Computed values

Crystal, Space group, Case, Functional, Remark, Result
polar orthorhombic (Pca21) HfO2 with N on 1.56% of the anion sites and F on 1.56% of the anion sites, -, "stress-free, Hf32O62NF cell", HSE, not checked against measurements, calculated band gap (counting any defect levels) 5.70 eV
amorphous Al2O3 film surface with an areal OH density of 7.2/nm², -, "reaction O-H* + Ru(EtCp)2 → O-Ru(EtCp)* + EtCpH (Ru(EtCp)2 = bis(ethylcyclopentadienyl)ruthenium) at a full inhibitor layer of bis(dimethylamino)dimethylsilane (bound by SiMe2(NMe2)2 + H* → SiC4H12N* + C2H7N; 1.8 per nm²), cell footprint 1.11 nm²", optB88-vdW//r2SCAN+rVV10, not checked against measurements; one patch of a glass that a learned potential made; the slab has a lower form, "transition-state energy (relative to the separated reactants) 2.30 eV; activation barrier (from the adsorbed state) 3.25 eV; shift of the transition-state energy by the inhibitor (inhibited less uninhibited surface, each at its best site) 1.76 eV; reaction energy (from the separated reactants to the adsorbed products) 1.86 eV; reaction energy (from the separated reactants to the separated products) 2.65 eV"
"single Co adatom on 4H-SiC(0001), with one H on each top Si atom", -, -, transition-state theory on PBEsol, "the same calculation in r2SCAN+rVV10 missed its lab check on barriers; the prefactor is assumed, and may be tenfold off", rate per path of hopping in the easiest direction (25 °C) 0.0028 s⁻¹; rate per path of hopping in the easiest direction (100 °C) 4.2 s⁻¹; rate per path of hopping in the easiest direction (250 °C) 20000 s⁻¹; rate per path of hopping in the easiest direction (400 °C) 2.2e+06 s⁻¹
uncovered monoclinic HfO2 (-111), -, "ligand transfer O* + CF4 → O-CF3* + F*, which hands F to a top Hf atom (originally bonded to 6 O), simulation cell with a 1.31 nm² cross-section parallel to the surface", RPBE//r2SCAN+rVV10, not checked against measurements; the ligand ends on another atom, "reaction energy (from the separated reactants to the product, at the best site found) -1.38 eV"
gaseous Hf(NMe2)(OMe), -, name: (dimethylamido)(methoxo)hafnium, B2GP-PLYP-D3(BJ)//ωB97X-D3(BJ), not checked against measurements; more diffuse functions might bind the anion more, adiabatic electron affinity 0.03 eV; anion vertical detachment energy 0.19 eV
gas-phase electron-impact dissociative ionization e + SiH3(NiPr2) → SiH3⁺ + NiPr2 + 2e, -, -, B2GP-PLYP-D3(BJ)//ωB97X-D3(BJ), not checked against measurements, thermochemical threshold energy at 0 K 11.75 eV
gaseous Se(NCO)2, -, name: bis(isocyanato)selenium, ωB97M-V//ωB97X-D3(BJ), -, change in the cation's energy on relaxing from the neutral's geometry -0.47 eV; change in the anion's energy on relaxing from the neutral's geometry -2.09 eV
the gas-phase dissociative electron attachment e⁻ + V(OMe)4 → V(OMe)3 + OCH3⁻, -, -, r2SCAN-D4//ωB97X-D3(BJ), not checked against measurements, thermochemical threshold energy at 0 K 2.34 eV
amorphous SiO2 film surface with an areal OH density of 4.1/nm², -, "reaction O-H* + Si2Cl6 → O-Si(SiCl3)Cl2* + HCl at a full inhibitor layer of (dimethylamino)trimethylsilane (bound by SiMe3(NMe2) + H* → SiC3H9* + C2H7N; 2.8 per nm²), cell footprint 1.45 nm²", r2SCAN+rVV10, one patch of a glass that a learned potential made; the slab has a lower form, Bader charge of the reacting O atom at the transition state -1.57 e; Bader charge of the reacting H atom at the transition state 0.58 e; Bader charge of the reacting Si atom at the transition state 2.28 e; Bader charge of the reacting Cl atom at the transition state -0.63 e
amorphous Ta2O5 network, -, "reaction Ta-O + HF → Ta-F + H-O of one molecule with one Ta-O bond, at one 1.89 Å bond picked for a low product, with the attacked Ta bonded to 6 O, and the leaving O to 2 Ta at an angle of 151° to the bond, before the molecule comes", r2SCAN+rVV10, a learned potential made the glass, Bader charge of the attacked Ta 2.96 e; Bader charge of the leaving O -1.18 e
gas-phase dissociative electron attachment e⁻ + Zr(SiMe3)Cl3 → ZrCl3⁻ + SiMe3, -, -, ωB97M-V//ωB97X-D3(BJ), not checked against measurements; a ground state's spin is unsure, thermochemical threshold energy at 0 K 1.01 eV
Ta4N3, I4/mmm, "Ru_N, ordered alloy, lowest of the nonequivalent sites, rich conditions capped by the pure elements or the onset of spontaneous vacancies, other compounds excluded", RPBE on r2SCAN geometries, not checked against measurements, "solution energy (Ta-rich, Ru from bulk Ru) 5.54 eV; solution energy (N-rich, Ru from bulk Ru) 5.65 eV"
"Sc,P-codoped polar orthorhombic HfO2 (Pca2₁) with 9.38% Sc and 9.38% P on the cation sites", -, "fully relaxed, one Hf26Sc3P3O64 special quasirandom structure (SQS), single-domain, x_1 along the long axis and x_3 along P, with P referenced to fluorite", DFT-LDA, not checked against measurements, piezoelectric constant d31 -1.4 pm/V; piezoelectric constant d32 -3.5 pm/V; piezoelectric constant d15 0.9 pm/V; piezoelectric constant d24 10.1 pm/V
SiH2Cl2 adsorbed on bare InP(110), -, "coverage 0.68 per nm², reacted: split into SiH2Cl (on P) and Cl (on In), 1 Si-Cl bond opened", RPBE-D3//r2SCAN+rVV10, the same calculation in r2SCAN+rVV10 missed its lab check; other products may be lower, reactive adsorption energy from the gas (negative if exothermic) -1.16 eV
wurtzite AlN with 8.33% Zn and 8.33% Zr on the cation sublattice, -, "(0001) thin film under -2% biaxial strain, one quasirandom Al40Zn4Zr4N48 supercell, monodomain state", r²SCAN, the same calculation in r2SCAN+rVV10 missed its lab check, "piezoelectric constant d33,f of a clamped film (along its normal) 3.58 pm/V"
zinc-blende Si0.5Ge0.5, -, "N_Si, an ordered alloy, charge 0, spin 1/2, about Td symmetry, nucleus: Si with 4 Ge at 2.39 to 2.44 Å, 2.44 Å from the atom with the most spin, mean of 12 alike", HSE, "rough, as it's sensitive to the k-mesh; the isotropic part lacks core polarization", principal ²⁹Si hyperfine value (smallest in size) -3.73 MHz; principal ²⁹Si hyperfine value (middle in size) -4.64 MHz; principal ²⁹Si hyperfine value (largest in size) -6.92 MHz
NaCl, Fm-3m, "(211) surface, 16.0 Å slab, with a stepped cut in a cell of 7.92 × 9.69 Å", r²SCAN, may be a surface state, depth of the highest filled level below the vacuum level 7.22 eV
the gas-phase dissociative ionization e⁻ + TiCpBr3 → TiCpBr2⁺ + Br + 2 e⁻, -, -, B2GP-PLYP-D3(BJ)//ωB97X-D3(BJ), not checked against measurements, thermochemical threshold energy at 0 K 10.64 eV
clean (0001) facet of Ru, -, "reaction [C2H3O2]* + MoCl5 → Cl* + [C2H3O2]MoCl4* at a full inhibitor layer of acetic acid (bound by AcOH → C2H3O2* + ½ H2; 7.6 per nm²), A = 1.57 nm², P = 10 Pa", transition-state theory on rev-vdW-DF2//r2SCAN+rVV10, "not checked against measurements; each molecule is taken to wait as the bound ion; the adsorbed precursor is ionized, so this holds only at about one per cell; with estimated vibrations", log10 of the rate constant of the reaction from the adsorbed state in s⁻¹ (400 °C) -7.3
one Cu atom on free-standing monolayer h-BN with a single B vacancy, -, -, RPBE on r2SCAN+rVV10 geometries, not checked against measurements; assumes that the spin changes freely; leaving the opening costs more, barrier to pass through the sheet from where it lands 0.57 eV
Zn + Pb system (two neutral atoms in free space), -, "lowest electronic state found, positive when Pb carries the partial positive charge", scalar-relativistic r2SCAN, -, dipole moment (1.4 Å apart) 0.33 D; dipole moment (1.5 Å apart) 0.12 D; dipole moment (1.6 Å apart) -0.07 D; dipole moment (1.8 Å apart) -0.40 D; dipole moment (2 Å apart) -0.66 D; dipole moment (2.2 Å apart) -0.85 D
ordered Hf0.5Zr0.5O2, Pc, "N_i, polar orthorhombic phase, Hf and Zr in alternate (001) planes, charge 0, spin 1/2, about C1 symmetry, nucleus: O with 2 Hf at 2.06 to 2.16 Å and 1 Zr at 2.11 Å, 2.59 Å from the atom with the most spin", r2SCAN on HSE06 geometries, in a test radical the isotropic part was over 25% off the all-electron value, isotropic ¹⁷O hyperfine coupling a -16.6 MHz; axial ¹⁷O hyperfine coupling b (A∥ = a + 2b) -5.30 MHz
amorphous form of Ga2O3, -, "O atom (bonded to 3 Ga; 3.93 Å from the defect) at interstitial H (charge -1; as a hydroxyl; nearest metals Ga at 2.4 Å, Ga at 2.4 Å, Ga at 2.5 Å, Ga at 2.8 Å and Ga at 3.2 Å)", LAK on r2SCAN geometries, "such values missed their lab check; a learned potential made the glass; metals trap two of the electrons, and in HSE06 such forms are almost never as stable as charge +1; includes a lasting rearrangement of the glass", quadrupole coupling C_Q of ¹⁷O 4.89 MHz
"Pca2_1 ZrO2:(Al,Ge) with 6.25% Al and 3.12% Ge on the cation sublattice and 1.56% charge-compensating V_O on the O sublattice", -, "no applied stress, one SQS realization with cell contents Zr29Al2GeO63", GGA-PBEsol, not checked against measurements; the polar phase is strongly distorted, mean optical permittivity 5.35
"InGaZnO4 (amorphous, low density, 5.24 g/cm³)", -, "O atom (neighbours Ga at 1.83 Å (which has 4 O), Zn at 1.90 Å (3 O), In at 2.08 Å (6 O); 2.93 Å from the defect) at an O vacancy (charge 0; the missing O was bonded to 2 Ga and 2 Zn; nearest metals Ga at 1.5 Å, Ga at 1.6 Å, Zn at 2.5 Å, Zn at 3.3 Å and Zn at 3.6 Å)", r²SCAN, such values missed their lab check; a learned potential made the glass, quadrupole coupling C_Q of ¹⁷O 4.06 MHz; field-gradient asymmetry η 0.55
F substitutional at the Te site of freestanding single-layer 2H-WTe2, -, -, r2SCAN+rVV10, such values missed their lab check, transition level above valence band (+1/0) 0.50 eV; transition level below conduction band (+1/0) 0.68 eV; transition level relative to the vacuum level (+1/0) -4.38 eV; transition level above valence band (0/-1) 1.08 eV; transition level below conduction band (0/-1) 0.09 eV; transition level relative to the vacuum level (0/-1) -3.79 eV
the gas-phase dissociative ionization e⁻ + CH2FCHF2 → CHF2CHF⁺ + H + 2 e⁻, -, "parent molecule: 1,1,2-trifluoroethane", ωB97M-V//ωB97X-D3(BJ), -, thermochemical threshold energy at 0 K 13.44 eV
reaction AlH2(acac)* → AlH(acac)* + H* on Al-terminated RuAl(100), -, acac: acetylacetonate, RPBE//rev-vdW-DF2, this method puts whole depositions too far uphill, reaction energy (each species adsorbed separately) 0.21 eV
gaseous GaH2(NH2), -, name: amidodihydridogallium, ωB97M-V without VV10//ωB97X-D3(BJ), not checked against measurements, mean static electronic polarizability 6.11 Å³
CHF3 on fluorinated monoclinic ZrO2(-111) with 18.0 F/nm², -, "molecular adsorption, coverage 0.75 nm⁻²", r2SCAN+rVV10, "the surface is metastable, as it has a lower form", deformation energy of the surface 0.11 eV; deformation energy of the adsorbate 0.05 eV; interaction energy of the deformed adsorbate and surface -0.60 eV; nonlocal dispersion term of the adsorption energy -0.23 eV; zero-point energy change on adsorption 0.03 eV; highest harmonic wavenumber of the adsorbate 3154 cm-1
O_N at the 180° (11-20) domain wall in wurtzite AlN, -, "armchair-oriented inversion boundary, net defect charge +1 e, 107 Å² of interface per defect", LDA on r2SCAN+rVV10 geometries, "not checked against measurements; uncorrected for its images' field, which can attract the wall", binding energy to the wall (positive if they attract) 0.110 eV; size of its energy difference between the two domains 0.000 eV
the gas-phase reaction GeEt3 → GeEt2 + Et, -, -, a collision-limit estimate on ωB97M-V//PBE0-D3(BJ), not checked against measurements, log10 of an upper bound on the high-pressure rate constant in s⁻¹ (200 °C) -0.9; log10 of an upper bound on the high-pressure rate constant in s⁻¹ (300 °C) 2.7; log10 of an upper bound on the high-pressure rate constant in s⁻¹ (400 °C) 5.3